Calculated properties

HSE06 predicts that La5As4N [I4] has a theoretical bandgap energy of 0.2 eV.